monoclinic Pb3Si4Ge [Pm] / PET-MAD-S 1.6 (machine-learned potential) / bulk elastic modulus: 55 GPa
monoclinic Bi2SSeTe [P2_1/m] / PET-OMat-S+D3(BJ) (machine-learned potential) / minimum optical phonon frequency ω_min at the Γ point (imaginary modes negative): 40.19 1/cm
orthorhombic SnZn3Se2Te2 [Amm2] / GGA-PBEsol / hole eff. mass (directional harmonic avg.): 0.407 m_e / G_VRH: 20.04 GPa / modulus of elasticity (Hill average): 52.56 GPa / Hill-averaged Poisson ratio: 0.311 / longitudinal wave velocity of the polycrystalline aggregate: 3.592 km s⁻¹
monoclinic MgHgZnS3 [Cm] / PET-OMAD-S (machine-learned potential) / G_VRH: 20.28 GPa / modulus of elasticity (Hill average): 54.92 GPa / Hill-averaged Poisson ratio: 0.354 / longitudinal wave velocity of the polycrystalline aggregate: 4.313 km s⁻¹ / polycrystalline transverse sound velocity: 2.050 km s⁻¹ / Debye temperature derived from elastic moduli: 244.4 K